Simulation summary

α-SnWO<sub>4</sub>, temperature: 900, bands: hse06, carriers: electrons, doping: 19 | r2SCAN's bands fitted to HSE06's (with spin-orbit coupling) | HSE06+SOC band gap of the bands used 2.05 eV
K<sub>4</sub>Ga<sub>4</sub>Sn<sub>12</sub>Ge<sub>7</sub> (space group P-43n, cubic) | r2SCAN | bulk elastic modulus 45 GPa
Mg<sub>2</sub>HfN<sub>2</sub> (space group P-3m1, trigonal), spin-orbit: if heavy | Ziman's formula (on r2SCAN's electron-phonon coupling, with PBEsol's spin-orbit correction) | d ln ρ<sub>e</sub>-ph/dT at T = 300 K (r2SCAN, SOC-corrected where applicable) 0.439 % per K
RbSn<sub>2</sub>P<sub>2</sub>(0001) surface (space group R-3m, rhombohedral) | r2SCAN | electron work function 1.11 eV